Computed values

Crystal & Functional & Remark & Segregation energy from the energetically most favorable site in bulk copper (negative if exothermic) [eV] \\
\hline
Ta diffusion along the Σ3 (111)[1-10] symmetric tilt grain boundary in fcc Cu & RPBE & the same calculation in r2SCAN missed its lab check & -0.02 \\